With DFT-r2SCAN, we obtain for an O atom (bonded to 1 In and 3 Ga; 3.56 Å from the defect) at an O vacancy holding one H (charge -1; as H on metal; the missing O was bonded to 1 In and 2 Ga; nearest metals Ga at 1.7 Å, Ga at 1.9 Å, In at 2.2 Å, In at 3.2 Å and Ga at 3.5 Å) in amorphous In-Ga oxide (In:Ga = 1:2) (remark: not checked against measurements; a learned potential made the glass; the structure isn't a minimum in HSE06; metals trap two of the electrons, and in HSE06 such forms are almost never as stable as charge +1; without the cell's charged background, about 0.2 eV higher per unit of positive charge; with the core hole its sign may differ) an initial-state O 1s binding-energy shift (relative to its element's mean in the defect-free film) of 0.02 eV and an initial-state O 1s binding-energy shift (relative to the same atom without the defect) of 0.15 eV. With rev-vdW-DF2//r2SCAN+rVV10, we obtain for the reaction C2H5* → C2H5(g) (desorption of a radical) at a surface In atom on otherwise adsorbate-free InP(110) surface (with a bare neighbouring P atom, 1.47 nm² surface cell) (remark: not checked against measurements) a desorption energy of 0.90 eV. With r2SCAN-D4//ωB97X-D3(BJ), we obtain for the product complex of the gas-phase ligand exchange ReCl5 + Al(CH3)3 → Re(CH3)Cl4 + Al(CH3)2Cl (triplet) (remark: not checked against measurements; strong spin-orbit coupling is left out) an enthalpy at 298 K relative to the separated reactants of -183.3 kJ/mol. Calculations on SiH3CH3 on PtSi(011) (axes b < a < c), Si termination, precovered with 6.3 Cl per nm² (surface cell area 1.58 nm²) with optB88-vdW//rev-vdW-DF2 (remark: the same calculation in rev-vdW-DF2 missed its lab check on clean surfaces; the surface itself rearranges) yield an adsorption energy (negative if bound) of -0.32 eV and a change in adsorption energy from the clean surface (positive if weaker) of 0.06 eV. Calculations on aqueous Ga(NH2)2(NH3)-NHGa(NH2)2(NH3) (before any attack on the bond shown by the dash) with B3LYP-D4/C-PCM yield a Ga-N distance (bond to the leaving group) of 2.028 Å. With RPBE-D3(0) on r2SCAN+rVV10 geometries, we obtain for one Ar atom on free-standing graphene with a divacancy whose 4 rim atoms each carry one H (remark: r2SCAN+rVV10 missed its lab check on the few such cases measured; partly strain, at r2SCAN+rVV10's lattice constant) an energy relative to the free gas (at the transition state for passing through) of 5.97 eV and a barrier to pass through the sheet from its physisorption well of 6.08 eV. With rev-vdW-DF2, we obtain for the reaction HCl* → Cl* + H* on Mo(321) precovered with 7.2 Cl per nm² (1.11 nm² cell) (remark: this method missed its lab check on clean surfaces' barriers; the saddle has no imaginary mode on a rigid slab; the saddle is mainly another motion than the bond's breaking; the top lies below the separated reactants or products) an activation barrier from the adsorbed reactant of -0.01 eV and a reverse activation barrier from the separately adsorbed products of 2.05 eV. With transition-state theory on r2SCAN+rVV10, we obtain for the reaction O2 → O* + O* (dissociative adsorption) on bare Ir(111) (1.02 nm² cell) (remark: this method missed its lab check on barriers) a log10 of the rate constant of crossing the barrier in s⁻¹ (from the adsorbed state, 100 °C) of 11.3, a log10 of the rate constant of crossing the barrier in s⁻¹ (from the adsorbed state, 200 °C) of 11.7, a log10 of the rate constant of crossing the barrier in s⁻¹ (from the adsorbed state, 300 °C) of 11.9 and a log10 of the rate constant of crossing the barrier in s⁻¹ (from the adsorbed state, 400 °C) of 12.1. With LAK on r2SCAN geometries, we obtain for GaAs (F-43m) at a substitutional Sn doping level of 6.9×10²⁰ cm⁻³ (As-site dopant fraction x = 3.12%) (non-SOC calculation, ordered array of neutral impurities, host at its undoped r2SCAN lattice constants) (remark: not checked against measurements; the mass is rough, as the band is strongly mixed) a band velocity relative to the undoped band's (corrected for the array's band folding, at the Fermi surface) of 1.01. With DFT-HSE06, we obtain for Ti on Si's site next to a vacancy of Si in 4H-SiC [P63mc] (on the hexagonal site of Si and the quasi-cubic site of Si, net spin 2 μB at charge 0 and 3 μB at charge -1, in a metastable form at charge 0) (remark: the same atoms are lower as another defect; may be a broken-symmetry spin state; the spin is unsure; the pair isn't bound at some charges; such barriers missed their lab check, and real ones can be far lower) a classical capture barrier from the configuration-coordinate curves (hole capture at charge -1) of 0.61 eV and a Marcus capture barrier (hole capture at charge -1) of 0.61 eV. Calculations on β-Si3N4(0001) with 6.0 F and 6.0 NH per nm², after replacing 1.3 N per nm² by 3 F each (1.50 nm² cell) with r2SCAN+rVV10 (remark: a rebuilt layer, which a real surface needn't reach) yield a mean length of the intact back bonds to N before the modification (lifted surface Si bonded to 2 F of the added atoms) of 1.715 Å and a mean length of the intact back bonds to N after the modification (lifted surface Si bonded to 2 F of the added atoms) of 1.704 Å. Calculations on a free-standing (100) film of 6 cation layers cut from polar orthorhombic (Pca21) HfO2 (polar axis c, 1×2 cell, bare, doped with 1 Si for Hf per 51 Å² cell, dopants in the middle layers) with r2SCAN+rVV10 (remark: not checked against measurements; includes the doped film's leaving its phase) yield a solution energy (taking up α-cristobalite and giving off monoclinic HfO2) of 0.226 eV per Si. Calculations on an O atom (bonded to 2 In and 2 Zn at 1.98 to 2.12 Å) in a-In-Zn-O (cation ratio In:Zn = 1:3) (quenched structure 5, no defects) with DFT-r2SCAN (remark: such values missed their lab check; a learned potential made the glass) yield a quadrupole coupling C_Q of ¹⁷O of -2.17 MHz and a field-gradient asymmetry η of 0.32. With transition-state theory on rev-vdW-DF2//r2SCAN+rVV10, we obtain for the reaction W(CO)6 → W(CO)5* + CO (neutral ligand's displacement) on m-HfO2(-111) surface with mixed hydroxylation, 2.3 bridging and 2.3 terminal OH per nm² (1.31 nm² surface cell) (remark: not checked against measurements; a more strongly bound state lies off this path; the barrier may be largely the molecule's release from another site) a log10 of the rate constant of crossing the barrier in s⁻¹ (from the adsorbed state, 100 °C) of -5.1, a log10 of the rate constant of crossing the barrier in s⁻¹ (from the adsorbed state, 200 °C) of -1.4, a log10 of the rate constant of crossing the barrier in s⁻¹ (from the adsorbed state, 300 °C) of 1.1 and a log10 of the rate constant of crossing the barrier in s⁻¹ (from the adsorbed state, 400 °C) of 2.8. Calculations on an O atom (bonded to 1 In and 3 Zn at 1.89 to 2.28 Å) in a-In-Zn-O (cation ratio In:Zn = 1:2) (quenched structure 4, no defects) with DFT-r2SCAN (remark: such values missed their lab check; a learned potential made the glass) yield a quadrupole coupling C_Q of ¹⁷O of 2.47 MHz and a field-gradient asymmetry η of 0.35. Calculations on the reaction Cu(acac)2(g) + chd(g) → Cu(s) + Hacac(g) + C6H6(g) + CH3C(CH2)OH(g) + CH2CO(g) (Hacac: acetylacetone (enol), acac: acetylacetonate, chd: 1,3-cyclohexadiene) with RPBE//rev-vdW-DF2 (remark: this method missed its lab check, putting depositions too far uphill) yield an electronic reaction energy of 0.11 eV, a reaction free energy with each gas at 1 bar (200 °C) of -1.60 eV, a reaction free energy with each gas at 1 bar (300 °C) of -1.92 eV and a reaction free energy with each gas at 1 bar (400 °C) of -2.23 eV.